## gaseous Ti(C5Me5)(OMe)3⁺, doublet, cation of: trimethoxo(pentamethylcyclopentadienyl)titanium
ωB97X-D3(BJ) results
maximum O-Ti-O angle: 110 deg

## one molecule of H2O on a freestanding graphene monolayer missing one six-membered ring, with one hydrogen atom on each of the 6 pore-edge atoms
transition-state theory on rev-vdW-DF2 on r²SCAN+rVV10 geometries results
remark: not checked against measurements; rough, by a factor of ten or more; no tunnelling
log10 of the crossing frequency in s⁻¹ through a single pore from the gas at 1 bar, 25 °C: -13.8
log10 of the crossing frequency in s⁻¹ through a single pore from the gas at 1 bar, 400 °C: -3.4

## Si–Se pair (neutral atoms, isolated), lowest electronic state found, relative to the separate atoms
scalar-relativistic MP2 results
remark: not checked against measurements
interatomic potential at 0.2 Å: 9027.5 eV
interatomic potential at 0.25 Å: 5637.7 eV
interatomic potential at 0.3 Å: 3662.2 eV
interatomic potential at 0.35 Å: 2480.1 eV
interatomic potential at 0.4 Å: 1752.2 eV
interatomic potential at 0.45 Å: 1285.8 eV

## reaction Ga(OAc)(g) + e⁻ → Ga(g) + OAc⁺(g, rearranged) + 2e⁻
ωB97M-V//ωB97X-D3(BJ) results
remark: not checked against measurements
thermochemical reaction threshold ΔE(0 K): 12.36 eV

## a shorted capacitor of polar (Pca21) Hf0.5Zr0.5O2 (001) between Mo(110) electrodes, 8 cation planes thick, ordered alloy, bcc Mo strained to fit the film, abrupt single-domain model, polarization counted from cubic fluorite, with 1 O removed for each outermost cation at its top interface, polarized toward the top interface, at the interface that the polarization points toward
r²SCAN+rVV10 results
remark: not checked against measurements; the film reconstructed here
Zr(film)–Mo(electrode) contacts per unit interface area: 16.4 per nm²
d_min(Zr_film–Mo_electrode): 2.61 Å
mean contact distance d(Zr_film–Mo_electrode): 3.17 Å
Hf(film)–Mo(electrode) contacts per unit interface area: 13.9 per nm²
d_min(Hf_film–Mo_electrode): 2.81 Å
mean contact distance d(Hf_film–Mo_electrode): 3.13 Å

## 3C-SiC [F-43m], interstitial Zn, charge +2, no free-carrier scattering, 1e20 defects/cm³
HSE06 (partly with r²SCAN force constants) + T-matrix and Boltzmann transport results
remark: the same calculation in r2SCAN missed its lab check on dopants that give free carriers; the defect's scattering is probably a little low
average phonon-defect scattering rate at 2 THz due to force-constant changes only: 0.10 ns⁻¹
average phonon-defect scattering rate at 3 THz due to force-constant changes only: 0.61 ns⁻¹
average phonon-defect scattering rate at 4 THz due to force-constant changes only: 2.3 ns⁻¹
average phonon-defect scattering rate at 6 THz due to force-constant changes only: 17 ns⁻¹
average phonon-defect scattering rate at 8 THz due to force-constant changes only: 85 ns⁻¹
average phonon-defect scattering rate at 12 THz due to force-constant changes only: 160 ns⁻¹

## gas-phase dissociation SiMe3(OiPr) → SiMe3 + OiPr
PBE0-D3(BJ)//ωB97X-D3(BJ) results
remark: not checked against measurements
bond cleavage energy at 0 K: 4.82 eV

## thermal ALD of RhSi on Si-terminated MnP-type RhSi(011) (axes b < a < c) from RhCp(CO)2, then SiH3N(CH3)2, doses: 10 Pa for 2 s then 100 Pa for 10 s, with 5 s purges
a mean-field microkinetic model on optB88-vdW//rev-vdW-DF2 (worse than guessing on published processes) results
remark: this model missed its lab check; the model has no sink for the precursor's carbon, so any that stays limits growth; no sign that the precursor is stable
upper temperature limit of the ALD window (scanned from 50 to 400 °C): 400 °C